Task: estimate the r²SCAN result for Ge3Si2C (space group I-4m2) (+0.5% biaxial strain in the (001) plane).
Answer: lattice constant a 3.715 Å, lattice constant c 15.76 Å, density 4.367 g/cm³, mean distance to the nearest neighbour 2.244 Å, shortest distance from C to its first shell of neighbours 2.144 Å and longest distance from C to its first shell of neighbours 2.144 Å

Q: What does r²SCAN give for Ca3STe2 (space group P-3m1, #164)?
A: The density is 3.858 g/cm³, the mean distance to the nearest neighbour is 3.050 Å, the lattice constant a is 4.347 Å, the lattice constant c is 10.72 Å and the mean distance from the Ca site to its 6 nearest neighbours is 3.083 Å.

Q: What does GGA-PBEsol give for ordered CdS0.4Se0.6 (space group R3m, #160) (-0.5% (0001) biaxial strain) (remark: without LO-TO splitting)?
A: The top optical phonon is 288 cm⁻¹.

Q: What does r²SCAN give for Fe3Ge (space group Fm-3m) (-2.4% uniaxial strain along [111]) (remark: without LO-TO splitting)?
A: The top optical phonon is 310 cm⁻¹.